Simulation summary

Calculations on a surface Zn atom (bonded to 3 O, and to Cl of the adsorbate; 0.1 Å above the adsorbate-free surface's top heavy atom; one of 3 alike) beside reacted MoO2Cl2 (split into ClMoO2 (on O and Zn) and Cl (on Zn)) on bare wurtzite ZnO(10-10) surface (at a coverage of 0.75/nm²) with r²SCAN ΔSCF on r²SCAN+rVV10 geometries (remark: its lab check passed, but had no case like this; other products may be lower) yield a binding energy offset of the zinc 2p3/2 photoemission peak from the substrate's own peak of 0.60 eV, a Zn 2p3/2 initial-state shift vs. the substrate line of 0.46 eV and a final-state contribution to the Zn 2p3/2 core-level shift relative to the substrate peak of 0.14 eV.